Simulation summary

We ran PBEsol on a neutral Ti vacancy (VTi) (site 1 of 3) in HfTi5Ga6 [Immm, no. 71] (supercell of 36 atoms) and found that its density of states N(E) averaged over approximately E_F ± 0.4 eV is 0.743 states/eV per atom.
When MoWCoNi4Cu [I4mm, no. 107] is calculated with PBEsol, the density of states N(E) averaged over approximately E_F ± 0.4 eV is 1.475 states/eV per atom, the spin polarization near the Fermi level is 12.28 %, the largest on-site spin moment is 0.873 Bohr magnetons and the mixing energy relative to W2CoNi4Cu and Mo2CoNi4Cu in the P4/mmm structure is -2.265 meV per atom.
When a Pd dopant on an Au site (PdAu) in NiAu3As8 [R-3, no. 148] (Pd doping level: 16.7%) is calculated with LDA, the density of states N(E) averaged over approximately E_F ± 0.4 eV is 0.406 states/eV per atom.
We ran HSE06 on RuRh2Co2Al5 [Cm, no. 8] and found that its density of states N(E) averaged over approximately E_F ± 0.4 eV is 0.134 states/eV per atom.
When Ti5NbAl2C4 [P3m1, no. 156] is calculated with r2SCAN, the density of states N(E) averaged over approximately E_F ± 0.4 eV is 0.318 states/eV per atom.
We ran PBEsol on a neutral Mo vacancy (VMo) (site 3 of 5) in Mo12PtSi3 [Pmmm, no. 47] (supercell of 32 atoms) and found that its density of states N(E) averaged over approximately E_F ± 0.4 eV is 0.651 states/eV per atom.
We ran HSE06 on Ta2Ru3In [P4/mmm] and found that its density of states N(E) averaged over approximately E_F ± 0.4 eV is 0.613 states/eV per atom.
When Ta5MoIr6 [Cm] (middle pair) is calculated with HSE06, the density of states N(E) averaged over approximately E_F ± 0.4 eV is 0.542 states/eV per atom.